Zr in the Mo Σ17 (530)[001] symmetric tilt GB (bcc), most stable solute configuration, Γ = 1/0.87 atoms/nm² by DFT-r2SCAN -> minimum Zr-Mo distance from the solute 2.75 Å, Bader charge of solute Zr 1.28 e, Voronoi polyhedral volume of the Zr solute atom 18.8 Å^3